{"compound": "W(CH3NCH2) adsorbed on Si-terminated tetragonal WSi2(112)", "method": "rev-vdW-DF2", "d_min(W–Si), adsorbate W to surface Si [Å]": 2.48, "shortest tungsten-tungsten bond from adsorbate to surface [Å]": 3.11, "d_min(C–Si), adsorbate C to surface Si [Å]": 1.93, "d_max(C-H) within the adsorbate [Å]": 1.11, "length of the W–N bond in the adsorbed state [Å]": 1.97, "d_max(C-N) within the adsorbate [Å]": 1.46}
{"compound": "gaseous Al(NMe2)", "system": "name: (dimethylamido)aluminium", "method": "PBE0-D3(BJ)//ωB97X-D3(BJ)", "ionisation energy (vertical) [eV]": 8.13}
{"compound": "otherwise H-saturated Si(001)(2×1)", "system": "reaction SiH2Cl2(g) → SiHCl2* + H* (dissociative adsorption) at the two atoms of one dimer (bare Si and bare Si), 2.36 nm² surface cell", "method": "r²SCAN+rVV10", "d_Si-Si (new bond, final state) [Å]": 2.33, "bond distance of the new H-Si bond in the product state [Å]": 1.49}
{"compound": "SiH₃(NiPr₂) on unpassivated AlN(101̄0)", "system": "non-dissociative adsorption, θ = 1.08 nm⁻²", "method": "HSE06-D3//r²SCAN+rVV10", "remark": "not checked against measurements; at best metastable, as a reacted form is lower in r2SCAN+rVV10", "E_slab+ads − E_slab − E_ads,free [eV]": -1.91}
{"compound": "a-InGaZnO (In:Ga:Zn = 1:3:2)", "system": "O atom (bonded to 2 Ga and 1 Zn; 3.02 Å from the defect) at an O vacancy (charge +2; the missing O was bonded to 2 Ga and 1 Zn; nearest metals Ga at 2.3 Å, Zn at 2.7 Å, Ga at 3.2 Å, Ga at 3.4 Å and Zn at 3.5 Å)", "method": "DFT (r2SCAN)", "remark": "not checked against measurements; a learned potential made the glass; without the cell's charged background, about 0.2 eV higher per unit of positive charge; with the core hole its sign may differ", "initial-state O 1s core-level binding energy shift relative to the O average in the defect-free film [eV]": 0.23, "initial-state ΔBE(O 1s) vs. the same atom without the defect [eV]": 0.31}
{"compound": "(426̄1) twin interface in WC-type MoP", "method": "LAK + Landauer transport", "remark": "the same calculation in r2SCAN missed its lab check on pure metals' clean boundaries", "specific resistance [fΩ m²]": 3.05, "⟨R⟩, average electron reflection probability [%]": 64.3, "conductance per area from the Landauer formula [×10¹⁵ S/m²]": 0.2107}
{"compound": "amorphous HfO₂ sandwiched between TiN(001) electrodes", "system": "O vacancy (2.0 Å into the amorphous HfO2 from the electrode's outer plane; nearest its centre are O at 1.7 Å, Hf at 1.7 Å and Hf at 1.8 Å) in a stack", "method": "PBEsol on r²SCAN geometries", "remark": "atoms' shifts narrowly missed their lab check; one small model of the interface; the stack has a lower, rebuilt form", "initial-state ΔBE(O 1s) due to the defect (avg. of 2 atoms, lower ΔBE of 2 site types 2.9 Å from defect center) [eV]": 0.06, "initial-state O 1s core-electron binding energy shift (ΔCEBE) induced by the defect on one atom lying 2.9 Å from its centre, the higher in value of 2 classes at that radius [eV]": 0.16, "initial-state N 1s XPS shift produced by the defect at a single atomic site 2.9 Å from its center [eV]": 0.07, "initial-state N 1s XPS shift produced by the defect at a single atomic site 3.0 Å from its center [eV]": 0.07, "mean initial-state O 1s core-level shift (CLS) in binding energy due to the defect for 3 atoms at 3.2 Å from its centre [eV]": 0.06, "initial-state Hf 4f XPS shift produced by the defect at a single atomic site 3.4 Å from its center [eV]": 0.53}
{"compound": "cubic scandium trialuminide", "space_group": "Pm3̄m", "system": "interstitial C (Cᵢ), energetically preferred site, C with 4 Al and 2 Sc neighbors, CH₄ as the C source, H₂ released", "method": "RPBE on rescaled r²SCAN geometries", "remark": "not checked against measurements", "solution energy E_sol excluding zero-point energy [eV]": 2.40, "dissolution energy with r2SCAN zero-point correction [eV]": 1.87}
{"compound": "amorphous In-Zn mixed oxide with a molar In-to-Zn ratio of 1:3", "system": "Zn atom (bonded to 4 O at 1.98 to 2.13 Å), sample 4, generated by quenching, no defect introduced", "method": "HSE06 on r²SCAN geometries", "remark": "such values missed their lab check; a learned potential made the glass", "C_Q (e²qQ/h) of ⁶⁷Zn [MHz]": -18.9}
{"compound": "amorphous In-Ga oxide (In:Ga = 1:1)", "system": "O atom (bonded to 2 In and 2 Ga; 3.82 Å from the defect) at an O vacancy holding one H (charge +1; as H on metal; the missing O was bonded to 1 In and 2 Ga; nearest metals Ga at 1.8 Å, Ga at 2.2 Å, In at 2.5 Å, Ga at 2.8 Å and In at 3.6 Å)", "method": "DFT (r2SCAN)", "remark": "such values missed their lab check; a learned potential made the glass", "¹⁷O quadrupole coupling C_Q (eQV_zz/h) [MHz]": 2.26, "electric field gradient asymmetry parameter": 0.14}
{"compound": "bare bixbyite In2O3(111)", "system": "reaction InCl3* + NMe3(g) → InCl3(NMe3)* at a top In atom (originally bonded to 5 O), 1.78 nm² cell", "method": "HSE06-D3(BJ)//r²SCAN+rVV10", "remark": "not checked against measurements; a state may be metastable; the last uptake includes an O atom's return to its site", "reaction energy of the ligand's uptake [eV]": -1.02}
{"compound": "IrCl(ad) + H(ad) → Ir(ad) + HCl(ad) on Ir(111)", "method": "optB88-vdW//rev-vdW-DF2", "remark": "this method puts whole depositions too far uphill", "reaction energy E_rxn, non-interacting separate adsorbates [eV]": 2.02}
{"compound": "InGaZnO₄ in the amorphous state", "system": "O atom (bonded to 2 Ga and 1 Zn at 1.86 to 2.05 Å), sample 1, generated by quenching, no defect introduced", "method": "HSE06 on r²SCAN geometries", "remark": "such values missed their lab check; a learned potential made the glass", "¹⁷O quadrupole coupling C_Q (eQV_zz/h) [MHz]": 5.45}
{"compound": "hexagonal palladium silicide", "space_group": "P6̄2m", "system": "suspended 0.96 nm diameter [0001]-oriented nanowire, 18 atoms per unit cell, composition Pd₁₂Si₆, T = 300 K, transport along the wire axis", "method": "DFT (r2SCAN)", "remark": "not checked against measurements", "ballistic conductance for a Fermi level shift of -0.2 eV [G₀]": 5.56, "ballistic conductance for a Fermi level shift of -0.1 eV [G₀]": 6.28, "ballistic conductance for a Fermi level shift of +0.1 eV [G₀]": 4.96, "ballistic conductance for a Fermi level shift of +0.2 eV [G₀]": 5.23}
{"compound": "amorphous Si₂N₂O slab bearing 1.7 NH₂, 3.4 OH and 3.4 NH per square nanometer of surface", "system": "band of the bend of NH bonded to two Si (mixed with the antisymmetric Si-N stretch of NH bonded to two Si; 4 modes per cell), cell area 1.2 nm²", "method": "r²SCAN+rVV10", "remark": "such values missed their lab check in r2SCAN+rVV10; one small patch, and a learned potential made the glass", "harmonic vibrational frequency (intensity-weighted average) [1/cm]": 1155, "harmonic frequency of the deuterated isotopologue (D replacing H) [1/cm]": 1023}
{"compound": "the gas-phase ion-pair formation e⁻ + MoCl2(CO) → MoCl2⁻ + CO⁺ + e⁻", "method": "B2GP-PLYP-D3(BJ)//ωB97X-D3(BJ)", "remark": "not checked against measurements; a ground state's spin is unsure", "thermodynamic threshold energy at 0 K [eV]": 12.74}